clean copper (111) versus OH-terminated amorphous SiO₂ (4.1 OH/nm²), initial uptake of dichlorobis(cyclopentadienyl)hafnium after the inhibitor acetylacetone (enol) (100 Pa; a layer with a one-molecule gap in each cell wherever it stays), partial pressure of the precursor: 10 Pa | transition-state theory on optB88-vdW//r²SCAN+rVV10 (no better than guessing on published processes) (remark: r2SCAN+rVV10 missed its lab check on sticking probabilities; first steps on ideal surfaces, not a film's selectivity; one patch of a glass that a learned potential made; the limits are for a further step that takes 1 s or no time; the reference surface relaxed to a lower form; the slab has a lower form; this approach missed its lab check on selectivity; uptake on Cu(111) is rough; uptake on SiO2 may be too low) | log10 uptake-rate ratio, Cu(111) over SiO₂, at 150 °C (lower bound): -9.2 | log10 uptake-rate ratio, Cu(111) over SiO₂, at 250 °C (lower bound): -8.5 | log10 uptake-rate ratio, Cu(111) over SiO₂, at 350 °C (lower bound): -7.0 | log10(uptake rate on Cu(111) / uptake rate on SiO₂) at 150 °C, upper limit: -0.9 | log10(uptake rate on Cu(111) / uptake rate on SiO₂) at 250 °C, upper limit: -0.4 | log10(uptake rate on Cu(111) / uptake rate on SiO₂) at 350 °C, upper limit: 0.0